Simulation summary

(10-10) hexagonal TiPdIn surface [P6_3/mmc, no. 194], 12.0 Å slab
functional: PBEsol
DOS near EF (about ±0.2 eV): 1.020 states/eV per atom